compound, space group, functional, net moment [μB per atom]
KUO3 (potassium uranium oxide), #221, LDA+U, 0.20